Simulation summary

DFT-r2SCAN run on Sr2SnS5 (P21212) finished: zz component of the Sn electric-field-gradient tensor in its principal axis system = -15.7 ×10²¹ V/m², quadrupole asymmetry parameter for tin = 0.35
DFT-r2SCAN run on SrZnO2 (Pna21) finished: zz component of the Sr electric-field-gradient tensor in its principal axis system = -3.74 ×10²¹ V/m², quadrupole asymmetry parameter for strontium = 0.91, absolute value of eQV_zz/h at the strontium nucleus = 27.6 MHz, highest NQR transition frequency for Sr = 4.28 MHz, zz component of the Zn electric-field-gradient tensor in its principal axis system = -2.10 ×10²¹ V/m², quadrupole asymmetry parameter for zinc = 0.26
DFT-r2SCAN run on CrNb2Se4 (C2/m) finished: zz component of the Cr electric-field-gradient tensor in its principal axis system = -4.28 ×10²¹ V/m², quadrupole asymmetry parameter for chromium = 0.39, absolute value of eQV_zz/h at the chromium nucleus = 15.5 MHz, highest NQR transition frequency for Cr = 7.96 MHz, zz component of the Nb electric-field-gradient tensor in its principal axis system = -2.66 ×10²¹ V/m², quadrupole asymmetry parameter for niobium = 0.12
DFT-r2SCAN run on Ba3Pt7In2 (R-3m) finished: zz component of the In electric-field-gradient tensor in its principal axis system = -14.7 ×10²¹ V/m², quadrupole asymmetry parameter for indium = 0.00, absolute value of eQV_zz/h at the indium nucleus = 274 MHz, highest NQR transition frequency for In = 45.6 MHz
DFT-r2SCAN run on Rb2K6Hg3O (C2/m) finished: zz component of the Rb electric-field-gradient tensor in its principal axis system = 1.73 ×10²¹ V/m², quadrupole asymmetry parameter for rubidium = 0.46, absolute value of eQV_zz/h at the rubidium nucleus = 5.60 MHz, highest NQR transition frequency for Rb = 2.90 MHz, zz component of the O electric-field-gradient tensor in its principal axis system = -0.14 ×10²¹ V/m², quadrupole asymmetry parameter for oxygen = 0.65
DFT-r2SCAN run on AgRhF7 (Pnma) finished: zz component of the Ag electric-field-gradient tensor in its principal axis system = 16.4 ×10²¹ V/m², quadrupole asymmetry parameter for silver = 0.01, zz component of the Rh electric-field-gradient tensor in its principal axis system = 18.0 ×10²¹ V/m², quadrupole asymmetry parameter for rhodium = 0.03
DFT-r2SCAN run on SrPt3Au9 (C2/m) finished: zz component of the Sr electric-field-gradient tensor in its principal axis system = 2.59 ×10²¹ V/m², quadrupole asymmetry parameter for strontium = 0.30, absolute value of eQV_zz/h at the strontium nucleus = 19.1 MHz, highest NQR transition frequency for Sr = 3.17 MHz
DFT-r2SCAN run on Ni2RhCu (Cm) finished: zz component of the Rh electric-field-gradient tensor in its principal axis system = -0.52 ×10²¹ V/m², quadrupole asymmetry parameter for rhodium = 0.84, zz component of the Cu electric-field-gradient tensor in its principal axis system = -0.98 ×10²¹ V/m², quadrupole asymmetry parameter for copper = 0.39, absolute value of eQV_zz/h at the copper nucleus = 5.19 MHz, highest NQR transition frequency for Cu = 2.66 MHz
r²SCAN+rVV10 run on C16H13BrO2 (P21) finished: zz component of the Br electric-field-gradient tensor in its principal axis system = 76.5 ×10²¹ V/m², quadrupole asymmetry parameter for bromine = 0.17, absolute value of eQV_zz/h at the bromine nucleus = 571 MHz, highest NQR transition frequency for Br = 287 MHz
DFT-r2SCAN run on CsTlSO4 (Cmcm) finished: zz component of the Cs electric-field-gradient tensor in its principal axis system = 4.39 ×10²¹ V/m², quadrupole asymmetry parameter for cesium = 0.50, absolute value of eQV_zz/h at the cesium nucleus = 0.364 MHz, highest NQR transition frequency for Cs = 0.076 MHz, zz component of the Tl electric-field-gradient tensor in its principal axis system = -2.82 ×10²¹ V/m², quadrupole asymmetry parameter for thallium = 0.06
r²SCAN+rVV10 run on Tl2Au2PuSe4 (C2/m) finished: zz component of the Tl electric-field-gradient tensor in its principal axis system = -3.77 ×10²¹ V/m², quadrupole asymmetry parameter for thallium = 0.40
DFT-r2SCAN run on La2AgIn (Pmm2) finished: zz component of the Ag electric-field-gradient tensor in its principal axis system = 3.83 ×10²¹ V/m², quadrupole asymmetry parameter for silver = 0.32, zz component of the In electric-field-gradient tensor in its principal axis system = 6.10 ×10²¹ V/m², quadrupole asymmetry parameter for indium = 0.40, absolute value of eQV_zz/h at the indium nucleus = 114 MHz, highest NQR transition frequency for In = 18.7 MHz